Simulation summary

When Al substituting for S in beta-GaS (space group P63/mmc) (1 in 16) is calculated with HSE06 hybrid DFT, the calculated widest band gap in the vicinity of the Fermi level is 0.333 eV and the calculated energy gap between occupied and unoccupied states is 0.000 eV. Experiment gives undoped GaS (P63/mmc) a band gap of 2.5 eV.
When a two-dimensional structure of monoclinic SbSe₂ (space group C2/m, No. 12) (1 layer) is calculated with HSE06+D3, the ionization potential (IP) is 5.47 eV.
When W at the Mo position (site 2 of 4) in a sheet of TiMo₄S₈Se₂ (1 in 8) is calculated with HSEsol, the calculated widest band gap in the vicinity of the Fermi level is 1.115 eV and the calculated energy gap between occupied and unoccupied states is 0.344 eV.
When trigonal ordered Zr₀.₇₅Ti₀.₂₅Se₂ (space group P3̄m1, No. 164) is calculated with r2SCAN+D3(BJ), the mixing energy relative to TiSe₂ and ZrSe₂ in the P3̄m1 structure is 14.75 meV per atom.
When LaYNi2Ge4 (space group Amm2) is calculated with r2SCAN+rVV10 (remark: doubtful: it includes the strain energy of another functional's geometry), the heat of formation is -0.80 eV/atom.
When trigonal Zr₂TaSiC₄ (space group P3m1, No. 156) is calculated with PET-MAD-S 1.6 (machine-learned potential), the elastic stiffness c44 is 57.07 GPa, the polycrystalline Poisson's ratio ν (Hill average) is 0.310, the aggregate compressional wave velocity V_P is 6.507 km s⁻¹, the transverse sound velocity v_t of the polycrystalline aggregate is 3.411 km s⁻¹ and the Debye temperature from elastic wave velocities is 468.0 K.
We ran r2SCAN meta-GGA on the (100) tetragonal IrAl₃ surface (space group P4₂/mnm, No. 136) (16.3 Å film) and found that its calculated band gap is 0.00 eV.
We ran HSE06 hybrid DFT on the (0001) surface of TmH3 (space group P63/mmc) (12.8 Å film) and found that its net magnetization is 0.50 μB/atom.
When Ni2GeO4 (space group Fd-3m) is calculated with WC, the largest atomic spin magnetic moment is 1.560 Bohr magnetons. Experiment gives Ni2GeO4 (Fd-3m) an ordered moment of 2.2 μB (spinel, for Ni, neutron diffraction).
We ran DFT (PBEsol) on Nb4Mo4O19N (space group I4mm) and found that its density of states within about 0.4 eV of the Fermi energy is 0.267 states/eV per atom.
When the (101) tetragonal Zr₂N₂O surface (space group I4/mmm, No. 139) (3.8 Å film) is calculated with DFT-LDA, the ionization potential (IP) is 5.56 eV.
We ran MS1 on the (001) monoclinic AgCu₄ surface (space group C2/m, No. 12) (8.2 Å film) and found that its calculated band gap is 0.00 eV.
When the (010) arsenopyrite-type FeAsTe surface (9.1 Å film) is calculated with SevenNet-l3i5 (machine-learned potential), the specific surface energy is 0.78 J m⁻².
We ran HSEsol+SOC on a (001)-oriented film of Y₂PtSi (about 7 Å thick (on the ordered crystal's own axes)) and found that its calculated band gap is 0.00 eV.
We ran SevenNet-l3i5 (machine-learned potential) on the (001) orthorhombic Ti₂Co₇ surface (space group Fmmm, No. 69) (17.4 Å film) and found that its specific surface energy is 1.86 J m⁻².
We ran optB86b-vdW on the neutral Se vacancy (site 3 of 4) in rhombohedral PbCd₅Se₆ (space group R3, No. 146) (24-atom cell, from the pure elements) (remark: doubtful: it includes the strain energy of another functional's geometry) and found that its ΔE_f is 2.20 eV.